Calculated properties

At the PET-OMat-S (machine-learned potential) level, PdPt₂Co₃O₆ (space group C2/m) shows a ΔE_mix vs. R-3m PdCoO₂ and R-3m PtCoO₂ of 1.355 meV/atom.